DFT results

VTi2ZrN4 (P2/m), +2% biaxial strain parallel to (010) / WC / total magnetic moment per atom: 0.1 μB/atom
PtNi3 (P2/m), P = 8 GPa / PBE / total magnetic moment per atom: 0.5 μB/atom [experiment: Ni0.75Pt0.25 (alloy) at ambient pressure: saturation moment per atom = 0.44 μB]
NiCoPt2 (Cmmm) / vdW-DF-cx / total magnetic moment per atom: 0.8 μB/atom
rutile VO2 (P4_2/mnm) / AM05 / total magnetic moment per atom: 0.3 μB/atom
Ba2TiMnSb4 (I-4m2), +1.5% shear strain between [110] and [001] / PBE (remark: doubtful) / total magnetic moment per atom: 0.4 μB/atom
InVS2Se2 (P3m1) / LDA / total magnetic moment per atom: 0.1 μB/atom
CoMnO3 (R-3) / PBEsol / total magnetic moment per atom: 0.0 μB/atom [experiment: saturation moment per atom = 0.144 μB (ilmenite, extrapolated to 0 K and infinite field)]
MnAl3 (Pm-3m) / LDA / total magnetic moment per atom: 0.5 μB/atom
Nb2MnSi6 (C222), ε_biax = +3% in the (001) plane, all other strains zero / PBE / total magnetic moment per atom: 0.1 μB/atom
MnFeCo6 (P4/mmm) / LDA / total magnetic moment per atom: 0.7 μB/atom
ReTiS2Se2 (P3m1) / PW91 / total magnetic moment per atom: 0.1 μB/atom
MnNiP (P-62m) / PBE / total magnetic moment per atom: 0.8 μB/atom
Fe3Ga (Fm-3m), fixed Fe3Si cell / PBE / total magnetic moment per atom: 1.4 μB/atom
BiMn2VO7 (Cm), +2% biaxial strain parallel to (001) / PBE+U / total magnetic moment per atom: 0.7 μB/atom
CuFeI4 (Cm) / LDA / total magnetic moment per atom: 0.6 μB/atom
Bi2FeAlO6 (C2/m) / PBE+U (remark: doubtful) / total magnetic moment per atom: 0.5 μB/atom
Heusler Co2MnSi (Fm-3m), fixed Co2MnGa cell / r²SCAN / total magnetic moment per atom: 1.3 μB/atom [experiment: unstrained Co2MnSi (Fm-3m): saturation moment per atom = 1.27 μB]
MnCu3 (P4/mmm) / WC (remark: not the ground state) / total magnetic moment per atom: 0.9 μB/atom
BeMn2GeO4 (C2221) / r²SCAN / total magnetic moment per atom: 0.0 μB/atom
MgNd2Cu2 (P4/mbm), -0.8% biaxial strain in the (001) plane / PBEsol / total magnetic moment per atom: 1.5 μB/atom
Co3Cu (P-3m1) / PBEsol / total magnetic moment per atom: 1.2 μB/atom
ZnMn3Te4 (P-3m1), on the lattice of CdMn3Te4 / PBE / total magnetic moment per atom: 1.6 μB/atom
Sr2MnTi2O7 (P-42_1m) / r²SCAN / total magnetic moment per atom: 0.0 μB/atom
Fe2RuNi2 (R-3m) / LDA / total magnetic moment per atom: 1.0 μB/atom
Pt4CoAl3 (P3m1) / PBE / total magnetic moment per atom: 0.2 μB/atom
Sb2RuCoO6 (P4mm), P = 2 GPa / LDA (remark: doubtful: it relaxed to a cell whose proportions differ from the given one's by over 8%) / total magnetic moment per atom: 0.0 μB/atom
AgCrO2 (C2/m), -3% biaxial strain parallel to (100) / LAK / total magnetic moment per atom: 0.0 μB/atom
Sb2TiAlO6 (Pmm2), at 7.5 GPa / PBEsol / total magnetic moment per atom: 0.1 μB/atom
BaSrV2O6 (P-6m2), ferromagnetic / r²SCAN / total magnetic moment per atom: 0.0 μB/atom
R-phase BiFeO3, ε_biax = -2.25% in the (0001) plane, all other strains zero / PBE / total magnetic moment per atom: 0.0 μB/atom [experiment: BiFeO3 (perovskite): saturation moment per atom = 0.01 μB (in a saturating field, 5 K, weak ferromagnetism of canted antiferromagnet, epitaxial film, SQUID magnetometry)]
Ni3Fe (R-3m) / r²SCAN / total magnetic moment per atom: 1.3 μB/atom [experiment: Fe0.25Ni0.75 (Pm-3m): saturation moment per atom = 1.22 μB (single crystal, 300 K, atomically ordered, volume magnetization)]
Co5Cu3 (Fmm2), -0.5% biaxial strain parallel to (010) / LDA / total magnetic moment per atom: 0.9 μB/atom